Calculated properties

Q: What does DFT-r2SCAN give for the neutral Mg vacancy in trigonal MgZnPdF$_6$ in P-31c, no. 163 (Mg-rich chemical potentials)?
A: The E$_{form}$ is 9.72 eV.

Q: What does DFT-r2SCAN give for the (01-12) surface of LaAlH6 in R-3m (ending in H over 2 H, from the bulk band edges)?
A: The ionization potential (IP) is 6.16 eV.

Task: estimate the r2SCAN+rVV10 result for tetragonal Sr$_8$Bi$_4$OF$_2$(103) in I4/mmm, no. 139 (half a layer of SrO termination above Sr, from the bulk band edges).
Answer: ionization potential (IP) 2.39 eV

Q: What does r2SCAN+rVV10 give for a self-trapped electron in C10H14B2CdCl4N2O4 in P-1?
A: The self-trapping energy is 0.43 eV, the level position below the CBM is 1.03 eV, the strain energy of the distorted lattice is 0.60 eV and the migration barrier is 0.09 eV.

Task: estimate the r2SCAN with HSE06 band edges result for the O vacancy in tetragonal K$_2$UO$_4$ in I4/mmm, no. 139 (reduced coordinates (0, 0, 0.15), position 4e) (remark: further charges may be stable).
Answer: (+2/+1) double donor level above the valence band 1.90 eV, (+2/+1) double donor level below the conduction band 2.02 eV, (+1/0) donor level above the valence band 2.82 eV and (+1/0) donor level below the conduction band 1.10 eV

Task: estimate the DFT-r2SCAN result for a pair made of a Be-for-Ga substitution and a Cl-for-O substitution in monoclinic Ga$_2$O$_3$.
Answer: minimum computed energy of the pair at 3.3 Å relative to the pair at its shortest separation (total charge 0) 1.05 eV, minimum computed energy of the pair at 3.55 Å relative to the pair at its shortest separation (total charge 0) 1.12 eV, minimum computed energy of the pair at 4.29 Å relative to the pair at its shortest separation (total charge 0) 0.97 eV and minimum computed energy of the pair at 4.49 Å relative to the pair at its shortest separation (total charge 0) 1.08 eV

Q: What does DFT-r2SCAN give for paired O-on-Se and Se-on-O antisites in tetragonal BiOSe in I4/mmm, no. 139 (charge: 0)?
A: The antisite pair formation energy (nearby sites) is 2.41 eV.

Q: What does DFT-HSE06 give for a (011)-oriented surface of triclinic In(SeO$_3$)(OH) in P-1, no. 2 (SeO (out of SeO$_2$) termination above O, O (out of SeO$_2$) and InO, from the bulk band edges)?
A: The ionization potential (IP) is 7.85 eV.

Q: What does DFT-HSE06 give for monoclinic C$_8$H$_{10}$K$_4$O$_{13}$(20-1) in C2, no. 5 (H termination above O, from the bulk band edges)?
A: The ionization potential (IP) is 5.81 eV.

Q: What does r2SCAN+rVV10 give for KUBr6 in Cc?
A: The ΔH$_f$ is -1.58 eV per atom.

Q: What does r2SCAN with HSE06 band edges give for a Be-for-B substitution in monoclinic KBOF$_2$ in P2$_1$/c, no. 14 (reduced coordinates (0.08, 0.15, 0.18), position 4e)?
A: The full width at half maximum of the emission band at room temperature for electron capture at charge 0 is 1.06 eV.

Task: estimate the DFT-r2SCAN result for Cl$_{i}$ migration in cubic GaP in F-43m, no. 216 (zinc-blende, q=+1).
Answer: E$_m$ (3D) 1.14 eV